Within HSE06, Os on In's site in bixbyite In2O3 (space group Ia-3) (charge +2, spin 3/2, on the In site with 6 O at a mean 2.18 Å, about S6 symmetry, nucleus: Os with 6 O at 1.97 to 1.98 Å, part of the defect and with the most spin) (remark: transition-metal guests' couplings missed their lab check; much of the isotropic part may be the PAW potential's error; the PAW potential made test molecules' isotropic parts too large; the orbital term is left out, and may be large; the isotropic part lacks core polarization; in a test radical the isotropic part was over 25% off the all-electron value) is found to have a smallest-magnitude principal Os-189 HFCC of -275 MHz, a principal Os-189 HFCC of intermediate magnitude of -283 MHz and a largest-magnitude principal value of the ¹⁸⁹Os hyperfine tensor of -283 MHz.